Computed values

amorphous MgAl2O4, reaction Al-O + HF → Al-F + H-O of one molecule with one Al-O bond, at one 1.74 Å bond picked as typical, with the attacked Al bonded to 4 O, and the leaving O to 2 Al and 1 Mg at angles of 94° and 122° to the bond by r2SCAN on r2SCAN+rVV10 geometries (remark: the same calculation in r2SCAN+rVV10 missed its lab check on reaction energies; a learned potential made the glass; other bonds change too; the search is unsure in glasses with a metal; the molecule falls apart with no barrier; the attacked bond doesn't fully break; includes a lasting rearrangement of the glass) → reaction energy ΔE referenced to the isolated molecule and the bare glass, negative if favorable -0.19 eV
the reaction HCOOH* → COOH* + H* on Ru(0001) precovered with 2.0 CH2CHCHCH2 per nm², 1.02 nm² cell by RPBE//rev-vdW-DF2 (remark: not checked against measurements) → reaction energy at infinite separation of the adsorbed species -0.75 eV
fluorinated (10-10)-oriented wurtzite ZnO, fluorine areal density 11.9×10¹⁴ cm⁻², ligand transfer F* + BI3 → I* + BFI2, which hands I to a top Zn atom (originally bonded to 4 F and 1 O), in-plane supercell area: 1.34 nm2 by RPBE//r2SCAN+rVV10 (remark: not checked against measurements; the product has a lower form; the surface is metastable, as it has a lower form) → E_rxn, isolated reactants to isolated products -0.08 eV, reaction energy of the product desorption step -0.20 eV
a-SiC:H with 42 at.% H (modeled as Si40C44H60), reaction Si-CH3 + CH3OH → Si-OCH3 + CH4 of one molecule with one Si-CH3 bond, at a representative 1.88 Å Si–C bond, with the attacked Si coordinated by 4 C, and the leaving C by 3 H and 1 Si at 106°, 108° and 120° to that bond by rev-vdW-DF2 on r2SCAN+rVV10 geometries (remark: the same calculation in r2SCAN+rVV10 missed its lab check on reaction energies; the glass is a bond-switching model) → reaction energy (relative to the gas-phase molecule and pristine glass, by-product in the gas phase, negative if exothermic) -1.22 eV
dissociation step *Co(CO)2(NO) → *Co(CO)(NO) + *CO on the (0001) facet of Co by RPBE//rev-vdW-DF2 (remark: this method puts whole depositions too far uphill; a ligand is bound by another atom than usual) → reaction energy at infinite separation of the adsorbed species -0.21 eV
Ta(NH3)I5_ads → Ta(NH2)(HI)I4_ads on TaN(10-11) (ε phase, N surface termination) by optB88-vdW//rev-vdW-DF2 (remark: this method puts whole depositions too far uphill) → reaction energy at infinite separation of the adsorbed species 1.36 eV
amorphous SrTiO3, reaction Ti-O + H2 → Ti-H + H-O of one molecule with one Ti-O bond, at one 1.99 Å bond picked as typical, with the attacked Ti bonded to 5 O, and the leaving O to 2 Ti and 2 Sr at angles of 86°, 97° and 101° to the bond by r2SCAN on r2SCAN+rVV10 geometries (remark: the same calculation in r2SCAN+rVV10 missed its lab check on reaction energies; a learned potential made the glass; other bonds change too; the search is unsure in glasses with a metal; reducing the cations instead may be far more favourable) → reaction energy ΔE referenced to the isolated molecule and the bare glass, negative if favorable 1.33 eV
splitting of surface-bound SiF3N(CH3)2 into surface-bound N(CH3)2 and SiF3 on the Si-terminated (210) face of HfSi (b shortest, a longest) by RPBE//rev-vdW-DF2 (remark: not checked against measurements) → reaction energy at infinite separation of the adsorbed species -0.30 eV